Computed values

OsV$_2$S$_6$(0001) slab (space group P6$_3$/mcm, hexagonal) | r²SCAN+rVV10 | E$_{surf}$: 0.2 J m⁻²
MgPtGe (space group Pnma, orthorhombic) | r2SCAN meta-GGA | ρ: 9.52 g/cc | decomposition energy (negative if stable): -6 meV per atom | cohesive energy per atom: 4.40 eV per atom | total density of states (TDOS) at E$_F$: 0.29 per eV per atom
lanthanum gallium garnet(100) slab (space group Ia$\bar{3}$d, cubic) | r2SCAN meta-GGA | E$_{surf}$: 1.3 J m⁻²
SiO2 (space group P6122) | r2SCAN meta-GGA | ΔH$_f$: -3.1 eV per atom [expt.: SiO2 (alpha, P3121): formation enthalpy -910.94 kJ/mol (298 K)]
Li$_2$MgCrRe$_2$B$_6$P$_{12}$(001) slab (space group Cm, monoclinic), NM calculation | r2SCAN meta-GGA | E$_{surf}$: 1.0 J m⁻²
Cs$_2$HgSiTe$_4$(101) slab (space group I$\bar{4}$2m, tetragonal) | r²SCAN+rVV10 | E$_{surf}$: 0.3 J m⁻²
yttrium orthoborate (space group R$\bar{3}$c, rhombohedral) | r2SCAN meta-GGA | direction-averaged CLTE at 300 K (full QHA with r2SCAN): 2.4 ppm/°C | percentage of the positive CTE contribution offset by negative-Grüneisen modes at 300 K (r2SCAN): 44 % | phonon thermal conductivity divided by linear expansion coefficient at 300 K from r2SCAN: 2.69 MW/m
Fe$_2$CrVO$_6$ (space group R3, rhombohedral) | r²SCAN+U | ΔH$_f$: -2.1 eV per atom
Zr$_2$NbBeB$_5$ (space group P3m1, trigonal) | r2SCAN meta-GGA | volume per atom: 10 Å³ per atom
NbIrTi6O16 (space group #12) | r2SCAN meta-GGA | bulk modulus B: 236 GPa
Re$_2$C (space group P6$_3$/mmc, hexagonal) | r²SCAN, with independent particles | imaginary refractive index k of the film at 365 nm: 2.46 | n$_{film}$(365 nm): 4.24
calcite-type AlBO3 (space group R-3c), temperature: 300 | r2SCAN meta-GGA | r2SCAN-BTE phonon thermal conductivity at 300 K, maximised over all directions: 45.21 W/mK | average lattice thermal conductivity κ$_L$ at 300 K without isotope scattering (Boltzmann transport equation, r2SCAN): 44.96 W/mK | τ$_{4ph}$⁻¹/τ$_{tot}$⁻¹ for heat-carrying modes (r2SCAN-BTE, T = 300 K): 3.3 % | thermal-conductivity-weighted median phonon mean free path at 300 K from r2SCAN BTE calculations: 36.4 nm | r2SCAN phonon thermal conductivity in the a direction at 300 K from Boltzmann transport theory: 45.21 W/mK | r2SCAN lattice thermal conductivity κ$_L$ in the b direction at 300 K from the phonon Boltzmann equation: 45.21 W/mK
Na$_5$SrNbP$_4$ (space group Cmc2$_1$, orthorhombic), temperature: 900, bands: hse06, carriers: holes, doping: 19 | perturbation theory (r²SCAN) | clamped-ion permittivity ε$_∞$ used for AMSET transport calculations: 5.7
RbVCl$_6$(10$\bar{1}$) slab (space group C2/c, monoclinic) | r²SCAN+rVV10 | E$_{surf}$: 0.2 J m⁻²
AlReO$_4$ (space group Cmmm, orthorhombic) | r2SCAN meta-GGA | elastic shear modulus: 137 GPa | elastic modulus (E): 347 GPa
CaLa$_3$Al$_6$Th$_4$Si$_6$O$_{10}$(01$\bar{1}$8) slab (space group R3m, rhombohedral) | r2SCAN meta-GGA | E$_{surf}$: 1.0 J m⁻²